DFT results

1. otherwise H-covered Si(001)-2×1, reaction Si2H6(g) → Si2H5* + H* (dissociative adsorption) at the two atoms of one dimer (bare Si and bare Si), 2.36 nm² cell: HSE06-D3(BJ)//r2SCAN+rVV10 with a ωB97M-V cluster correction (remark: not checked against measurements) E_ads before reaction (negative = bound) -0.57 eV, overall reaction energy, from the separated reactants to the product -2.62 eV
2. SiO2(0001) (α-quartz, 9.7 geminal SiOH/nm²), etch step (*O)2Si(OH)2 + H3PO4(g) → (*O)Si(OH)2(OPO(OH)2) + *OH (H3PO4 breaking the Si-O back bond), 1.44 nm² cell: HSE06-D3(BJ)//r2SCAN+rVV10 with a ωB97M-V cluster correction (remark: not checked against measurements) adsorption energy E_ads before reaction (negative = exothermic) -1.00 eV, energy of the product state with respect to the non-interacting reactants 0.11 eV